Within LAK on r2SCAN geometries, an O atom (bonded to 1 In, 1 Ga and 1 Zn; 2.88 Å from the defect) at interstitial H (charge +1; as a hydroxyl; nearest metals In at 2.5 Å, In at 2.7 Å, In at 2.7 Å, Ga at 2.7 Å and Ga at 2.8 Å) in a-InGaZnO₄ (remark: such values missed their lab check; a learned potential made the glass) is found to have an electric quadrupole coupling constant C_Q of the O-17 nucleus of 5.10 MHz.
An O atom (bonded to 1 Ga and 3 Zn at 1.85 to 2.10 Å) (the lower in coupling of 2 such) in a-InGaZnO (In:Ga:Zn = 1:1:4) (quenched, defect-free, sample ID 1) was studied in HSE06 on r2SCAN geometries (remark: such values missed their lab check; a learned potential made the glass), where its electric quadrupole coupling constant C_Q of the O-17 nucleus equals -2.09 MHz.
Within LAK on r2SCAN geometries, an O atom (bonded to 1 Ga and 2 Zn; to 2 Ga and 2 Zn without the defect; 2.86 Å from the defect) at an O vacancy (charge +2; the missing O was bonded to 3 Ga; nearest metals Ga at 1.7 Å, Ga at 1.9 Å, Zn at 3.1 Å, Zn at 3.3 Å and Ga at 3.4 Å) in amorphous In-Ga-Zn oxide (In:Ga:Zn = 1:3:2) (remark: such values missed their lab check; a learned potential made the glass; includes a lasting rearrangement of the glass) is found to have an electric quadrupole coupling constant C_Q of the O-17 nucleus of 4.25 MHz.
An O atom (bonded to 3 In; to 4 In without the defect; 3.81 Å from the defect) at interstitial H (charge -1; as a hydroxyl; nearest metals In at 2.6 Å, In at 2.6 Å, Zn at 2.7 Å, In at 2.7 Å and Zn at 2.7 Å) in amorphous In-Zn oxide (In:Zn = 1:1) was studied in r2SCAN (remark: such values missed their lab check; a learned potential made the glass; the structure isn't a minimum in HSE06; it may ionize in a larger cell; metals trap two of the electrons, and in HSE06 such forms are almost never as stable as charge +1; includes a lasting rearrangement of the glass), where its electric quadrupole coupling constant C_Q of the O-17 nucleus equals 2.30 MHz and its electric-field-gradient (EFG) asymmetry η equals 0.66.
Within r2SCAN, an O atom (bonded to 1 In and 3 Zn; 3.34 Å from the defect) at an O vacancy (charge +2; the missing O was bonded to 1 In, 1 Ga and 1 Zn; nearest metals Zn at 2.3 Å, Ga at 2.7 Å, In at 3.0 Å, In at 3.1 Å and Ga at 3.4 Å) in amorphous In-Ga-Zn oxide (In:Ga:Zn = 2:1:2) (remark: such values missed their lab check; a learned potential made the glass) is found to have an electric quadrupole coupling constant C_Q of the O-17 nucleus of -2.67 MHz and an electric-field-gradient (EFG) asymmetry η of 0.12.
Within HSE06 on r2SCAN geometries, an O atom (bonded to 2 In and 1 Ga at 1.82 to 2.10 Å) in a-InGaZnO (In:Ga:Zn = 2:3:1) (quenched, defect-free, sample ID 1) (remark: such values missed their lab check; a learned potential made the glass) is found to have an electric quadrupole coupling constant C_Q of the O-17 nucleus of 5.67 MHz.
Within HSE06 on r2SCAN geometries, an O atom (bonded to 1 In and 3 Zn at 1.93 to 2.16 Å) in amorphous ternary oxide containing indium and zinc in a mole ratio of 1 to 3 (quenched, defect-free, sample ID 2) (remark: such values missed their lab check; a learned potential made the glass) is found to have an electric quadrupole coupling constant C_Q of the O-17 nucleus of -1.91 MHz.
Within r2SCAN, an O atom (bonded to 3 Ga at 1.84 to 1.87 Å) in a-Ga₂O₃ (quenched, defect-free, sample ID 4) (remark: such values missed their lab check; a learned potential made the glass) is found to have an electric quadrupole coupling constant C_Q of the O-17 nucleus of 5.83 MHz and an electric-field-gradient (EFG) asymmetry η of 0.13.
An O atom (bonded to 4 In; 2.44 Å from the defect) at an O vacancy holding two H (charge +2; as one H on metal and a hydroxyl; the missing O was bonded to 3 In; nearest metals In at 2.1 Å, In at 2.5 Å, Zn at 2.8 Å, In at 2.9 Å and Zn at 3.4 Å) in a-InGaZnO (In:Ga:Zn = 4:2:3) was studied in HSE06 on r2SCAN geometries (remark: such values missed their lab check; a learned potential made the glass), where its electric quadrupole coupling constant C_Q of the O-17 nucleus equals 2.90 MHz.
Within r2SCAN, an O atom (bonded to 1 In and 2 Zn; 3.36 Å from the defect) at interstitial H (charge -1; as a hydroxyl; nearest metals Zn at 2.4 Å, Zn at 2.7 Å, In at 2.7 Å, In at 2.7 Å and In at 2.8 Å) in a-InGaZnO (In:Ga:Zn = 1:3:6) (remark: such values missed their lab check; a learned potential made the glass; metals trap two of the electrons, and in HSE06 such forms are almost never as stable as charge +1; includes a lasting rearrangement of the glass) is found to have an electric quadrupole coupling constant C_Q of the O-17 nucleus of 5.30 MHz and an electric-field-gradient (EFG) asymmetry η of 0.28.
Within r2SCAN, an O atom (bonded to 2 Ga and 1 Zn; to 1 In, 1 Ga and 2 Zn without the defect; 1.58 Å from the defect) at an O vacancy (charge +2; the missing O was bonded to 2 Ga and 1 Zn; nearest metals Ga at 1.7 Å, Zn at 1.9 Å, Ga at 1.9 Å, Zn at 3.3 Å and In at 3.3 Å) in amorphous In-Ga-Zn oxide (In:Ga:Zn = 1:1:2) (remark: such values missed their lab check; a learned potential made the glass; the structure isn't a minimum in HSE06; includes a lasting rearrangement of the glass) is found to have an electric quadrupole coupling constant C_Q of the O-17 nucleus of 4.58 MHz and an electric-field-gradient (EFG) asymmetry η of 0.16.
Within r2SCAN, an O atom (bonded to 3 In; 3.07 Å from the defect) at interstitial H (charge +1; as a hydroxyl; nearest metals Ga at 2.4 Å, In at 2.6 Å, In at 2.7 Å, In at 3.0 Å and Ga at 3.3 Å) in amorphous In-Ga-Zn oxide (In:Ga:Zn = 2:2:1) (remark: such values missed their lab check; a learned potential made the glass; includes a lasting rearrangement of the glass) is found to have an electric quadrupole coupling constant C_Q of the O-17 nucleus of -3.36 MHz and an electric-field-gradient (EFG) asymmetry η of 0.78.
Within r2SCAN, an O atom (bonded to 3 Ga at 1.86 to 1.90 Å) in a-InGaZnO (In:Ga:Zn = 1:4:1) (quenched, defect-free, sample ID 1) (remark: such values missed their lab check; a learned potential made the glass) is found to have an electric quadrupole coupling constant C_Q of the O-17 nucleus of 5.24 MHz and an electric-field-gradient (EFG) asymmetry η of 0.14.
An O atom (bonded to 1 In and 2 Ga; 3.27 Å from the defect) at an O vacancy (charge +2; the missing O was bonded to 1 In, 1 Ga and 1 Zn; nearest metals Ga at 2.1 Å, Zn at 2.1 Å, In at 2.3 Å, In at 3.7 Å and In at 3.8 Å) in a-InGaZnO (In:Ga:Zn = 2:1:1) was studied in LAK on r2SCAN geometries (remark: such values missed their lab check; a learned potential made the glass), where its electric quadrupole coupling constant C_Q of the O-17 nucleus equals 3.73 MHz.
Within LAK on r2SCAN geometries, an O atom (of a hydroxyl; neighbours Ga at 1.87 Å (which has 5 O), In at 2.19 Å (5 O); H at 0.978 Å; 0.98 Å from the defect) at interstitial H (charge +1; as a hydroxyl; nearest metals Ga at 2.4 Å, Ga at 2.5 Å, In at 2.7 Å, Ga at 2.8 Å and Ga at 3.0 Å) in amorphous ternary oxide containing indium and gallium in a mole ratio of 1 to 5 (remark: such values missed their lab check; a learned potential made the glass) is found to have an electric quadrupole coupling constant C_Q of the O-17 nucleus of 6.25 MHz and an electric-field-gradient (EFG) asymmetry η of 0.85.
Within LAK on r2SCAN geometries, an O atom (bonded to 1 In, 1 Ga and 2 Zn at 1.90 to 2.32 Å) in a-InGaZnO (In:Ga:Zn = 3:1:2) (quenched, defect-free, sample ID 3) (remark: such values missed their lab check; a learned potential made the glass) is found to have an electric quadrupole coupling constant C_Q of the O-17 nucleus of -2.18 MHz.